Simulation summary

crystal; symmetry; case; functional; remark; result; observed
ZrCo₂Si₂; I4/mmm; (100) face, 3.7 Å thick film; PBEsol; -; γ_surf 2.65 J m-2; -
ZrPtSe4; P-3m1; Al substituting for Pt, 1 in 4; GFN1-xTB (tight binding); doubtful: it relaxed to a cell whose proportions differ from the given one's by over 8%; electronic DOS in a window of about ±0.4 eV centered on the Fermi energy 0.609 states/eV per atom; -
NiTi₃Si₄; Pm; neutral Si vacancy defect (VSi) (next to 2 Ni, 2 Si and 5 Ti), 32-atom simulation cell; PBEsol; doubtful: the average over energy may be far from the value at the Fermi level itself, and can even change the other way; electronic DOS in a window of about ±0.4 eV centered on the Fermi energy 0.573 states/eV per atom; -
Sc₃PO₇; R3m; -; LDA; -; reciprocal of the direction-averaged inverse hole effective mass 2.916 m₀; -
Al₃B₃N₃Sb₂P; P6̄2m; -; PBE+D3(BJ); -; cell volume per atom 15.2 Å3/atom; -
Al₅ScN₆; C2/m; -; r²SCAN; -; "a 5.055 Å; b lattice parameter 8.771 Å; length of lattice vector c 5.051 Å; density ρ 4.148 g/cm3; average nearest-neighbor distance 2.001 Å; β (conventional cell) 109.4 °"; -
θ-Al₂O₃; C2/m; (100) face, 11.6 Å thick film; PBEsol; doubtful: it includes the strain energy of another functional's geometry; γ_surf 0.73 J m-2; Al2O3 (phase not stated): mean surface energy 0.905 J/m² (face)
Ga₂YLaO₆; I4̄2m; -; PBE; doubtful: the cell and its end members may not have kept one structure; alloy formation enthalpy from the I4/mcm parent compounds LaGaO₃ and YGaO₃ -0.536 meV atom⁻¹; -